Within r2SCAN, a two-dimensional structure of Mo₂S₂SeTe (both in-plane lattice constants changed by +0.8%) (remark: doubtful) is found to have a valence band maximum below the vacuum level of 5.86 eV.
Within PET-OMat-S (machine-learned potential), CaCoNiSn₂ (I4̄m2, tetragonal) is found to have a G_H of 8.72 GPa, an E_Hill of 25.05 GPa, an elastic tensor component C11 of 89.13 GPa, an elastic tensor component C12 of 37.74 GPa, an elastic tensor component C13 of 66.18 GPa and an elastic tensor component C33 of 106.7 GPa.
Within CAM-B3LYP, Sr₂ZrO₂S₂ (I4/mmm, tetragonal) is found to have a calculated min. direct gap of 6.418 eV and a median energy of optical transitions of 11.09 eV.
C42H24N16Se2 (P-1) was studied in rVV10, where its V/N equals 11.4 Å³/atom.
When unstrained WO3 (P21/c) is measured, the smallest direct gap is 3.5 eV (direct optical gap, photoelectrochemical). Within TPSSh, tetragonal tungsten trioxide (P4/ncc, tetragonal) (ε_[001] = -1.5%, uniaxial) (remark: doubtful: the cell's symmetry or starting geometry may have kept it from a lower structure) is found to have a calculated min. direct gap of 1.331 eV and a median energy of optical transitions of 5.142 eV.
Within TASK, LiCdBN2 (I-4m2) (on the lattice of LiMgBN2) is found to have an electron effective mass of 0.47 m_0.
Al₉Tl₃N₂ (P3̄m1, trigonal) was studied in HSE06, where its density of states within about 0.4 eV of the Fermi energy equals 0.305 states/eV per atom.
Within PBEsol, lithium metaplumbate (Cmc2₁, orthorhombic) (remark: doubtful) is found to have a ⟨ε_∞⟩ of 4.732 and an orientationally averaged refractive index in the long-wavelength limit of 2.175.
SrGaAlS₄ (P4/nbm, tetragonal) was studied in PBEsol, where its θ_D from elastic constants equals 315.6 K.
Within MACE-MPA-0 (machine-learned potential), Hg₃MgSTe₃ (R3m, rhombohedral) (remark: without LO-TO splitting) is found to have a highest optical phonon frequency at Γ of 250 cm^-1.
Within r2SCAN, CoCu (R3̄m, rhombohedral) (at 10 GPa) is found to have a cell length a of 2.437 Å, a length of lattice vector c of 12.48 Å, a D_calc of 9.507 g/cc and a mean nearest-neighbour distance of 2.437 Å.
Hg2Zn3Se3Te2 (Cm) was studied in HSE06, where its calculated min. direct gap equals 0.834 eV.
MnNbGaC (P-6m2) was studied in PET-OMat-S (machine-learned potential), where its elastic tensor component C44 equals 115.1 GPa, its Poisson's ratio (Voigt–Reuss–Hill average) equals 0.237, its longitudinal acoustic velocity (polycrystalline average) equals 6.123 km s⁻¹, its speed of sound (shear waves, polycrystal) equals 3.594 km s⁻¹ and its θ_D from elastic constants equals 504.9 K.
Experimentally, Y2Mo2O7 (Fd-3m) has a = 10.2 Å (pyrochlore, polycrystal, approximate). Within r2SCAN, Y2Mo2O7 (Fd-3m) is found to have a cell length a of 10.28 Å, a D_calc of 5.899 g/cc, a mean nearest-neighbour distance of 2.079 Å, a minimum distance from Y to its nearest neighbors of 2.225 Å and a distance from Y to its farthest first-shell neighbor of 2.471 Å.
Within PBEsol, Hf₄ZrRh (P4/mmm, tetragonal) (ε_[001] = -0.5%, uniaxial) is found to have a density of states within about 0.2 eV of the Fermi energy of 1.021 states/eV per atom, an E_strained − E_unstrained of 0.168 meV atom⁻¹ and a uniaxial stress (tension positive) of -0.328 GPa.
Within HSE06, V8CrMo (C2/m) (on the lattice of TaV8Mo) is found to have a density of states within about 0.2 eV of the Fermi energy of 1.101 states/eV per atom.